Simulation summary

A neutral Al vacancy in MgZr3Pt2PdAl2 (Cm, #8) (27-atom cell, μi = μi(pure element)) was studied in hybrid DFT (HSE06) (remark: doubtful: it includes the strain energy of another functional's geometry), where its formation energy equals 2.76 eV.
Within DFT (LDA), a neutral W vacancy (site 3 of 4) in W2Se3Te (P3m1) (36-atom cell, from the pure elements) (remark: doubtful: it includes the strain energy of another functional's geometry) is found to have a formation energy of 3.31 eV.
Within DFT (r2SCAN), a neutral Al-on-In antisite in InAlNSb (P3m1) (36-atom cell, from the pure elements) is found to have a formation energy of -0.89 eV.
A neutral Y vacancy (site 2 of 3) in Y7Rh3 (P6_3mc, #186) (Y-rich limit, 40-atom supercell) was studied in DFT (r2SCAN), where its formation energy equals 2.90 eV.